With ωB97M-V/SMD//B3LYP-D4, we obtain for the first transition state in the aqueous cleavage of the Zn-O bond of Zn(OH)(H2O)2-OZn(OH)(H2O)2 (a cluster model of an oxide of In, Ga, Zn or Sn, such as IGZO or ITO) by HBr (3 further explicit waters, etchant at 1 mol/L, its parts already together, a path on which the metal first binds the new group; at this point: Zn-Br forms) a Wiberg bond index of the Zn–O bond to the leaving group of 0.19, a net atomic charge of the zinc centre from intrinsic atomic orbitals of 1.54 e, an IAO-derived partial atomic charge on the O being displaced of -1.16 e and a WBI of the forming Zn–Br bond of 0.07.